Simulation summary

[rev-vdW-DF2] the reaction Rh(cod)(Cp)* → Rh(Cp)* + cod* on Rh(211), cod: 1,5-cyclooctadiene (remark: this method missed its lab check; an adsorbate's ring lies on the surface, and has nearly left its metal; DFT didn't follow the whole path): activation barrier relative to the adsorbed reactant = 0.45 eV
[optB88-vdW//rev-vdW-DF2] Ir(acac)3* → Ir(acac)2* + acac* on NH-modified Ir(111) (NH coverage 3.7 nm⁻²), 1.61 nm² cell, acac: acetylacetonate (remark: the same calculation in rev-vdW-DF2 missed its lab check on clean surfaces' barriers; the layer has a lower arrangement that the search missed; the search may have missed a lower arrangement of the layer): activation barrier relative to the adsorbed reactant = 1.53 eV
[r²SCAN+rVV10//rev-vdW-DF2] Al(CH3)(ads) → Al(ads) + CH3(ads) on NiAl(100), Al termination (remark: the same calculation in rev-vdW-DF2 missed its lab check; only an estimate, as no saddle converged): activation barrier relative to the adsorbed reactant = 0.82 eV
[RPBE//rev-vdW-DF2] the reaction Mo(C6H6)2* → Mo(C6H6)* + C6H6* on Mo(321) precovered with 6.6 CO per nm², 1.67 nm² cell (remark: a bond is so stretched that an adsorbate may be little more than its pieces; the saddle has no imaginary mode on a rigid slab; a lower path may have been missed; the reactant is unbound in this method, so this means little): activation barrier relative to the adsorbed reactant = 0.79 eV
[optB88-vdW//rev-vdW-DF2] reaction Ru(Me-amd)* → Ru(CH3NC(CH3)NCH2)* + H* on Al/Ru-terminated RuAl(110), Me-amd: N,N'-dimethylacetamidinate (remark: the same calculation in rev-vdW-DF2 missed its lab check): activation barrier relative to the adsorbed reactant = 0.62 eV
[r²SCAN+rVV10//rev-vdW-DF2] reaction Cu(Me-amd)* → Cu* + Me-amd* on Al-terminated θ-CuAl2(001) precovered with 2.2 Me-amd per nm², 1.83 nm² cell, Me-amd: N,N'-dimethylacetamidinate (remark: the same calculation in rev-vdW-DF2 missed its lab check on clean surfaces' barriers; the surface itself rearranges; it may split as it lands; the layer has a lower arrangement that the search missed; the saddle has no imaginary mode on a rigid slab): activation barrier relative to the adsorbed reactant = 0.11 eV
[RPBE//rev-vdW-DF2] reaction Co(Me-amd)2* → Co(CH3NC(CH2)NCH3)(Me-amd)* + H* on Si-terminated CoSi2(111) precovered with 5.4 CH3 per nm², 1.49 nm² cell, Me-amd: N,N'-dimethylacetamidinate (remark: the surface itself rearranges; an adsorbed state may be short-lived; the reactant is unbound in this method, so this means little): activation barrier relative to the adsorbed reactant = 1.59 eV